formula	case	theory	remark	result
MoO$_2$Cl$_2$(AsH$_3$) → MoO$_2$Cl(AsH$_3$) + Cl (gas phase)	-	r2SCAN-D4//ωB97X-D3(BJ)	not checked against measurements	0 K bond dissociation energy 3.61 eV
gaseous Co(CO)3(NO)	name: tricarbonyl(nitrosyl)cobalt	ωB97X-D3(BJ)	-	Hirshfeld charge on Co 0.01 e; Hirshfeld charge q(CO) of each carbonyl ligand 0.03 e; Hirshfeld charge on the nitrosyl ligand -0.09 e